Computed values

compound; system; method; remark; substitution energy [eV]
B3 zinc oxide; substitutional Fe on the Zn site, site fraction 1/16; WC; doubtful: it includes the strain energy of another functional's geometry; 1.28